## CsCl-type CsH [Pm-3m, cubic], neutral $\mathrm{V_{Cs}}$ center, 32-atom cell, Cs-rich
PBE+D3(BJ) results
remark: doubtful: it includes the strain energy of another functional's geometry
formation energy: 2.25 eV

## Al$_{7}$Te$_{10}$ [R32, rhombohedral], neutral $\mathrm{V_{Te}}$ center (site 1 of 5), 34-atom cell, Te-rich
LDA results
remark: doubtful: it includes the strain energy of another functional's geometry
formation energy: 2.50 eV

## Mg$_{2}$GeSiN$_{4}$ [P2$_{1}$, monoclinic], neutral $\mathrm{V_{Ge}}$ center, 32-atom cell, from the pure elements
PET-OMat-S (machine-learned potential) results
formation energy: 8.60 eV

## TiMoAl10 [P312], neutral Ti-on-Al antisite (site 4 of 5), 36-atom cell, from the pure elements
PBEsol results
remark: doubtful: it includes the strain energy of another functional's geometry
formation energy: -0.74 eV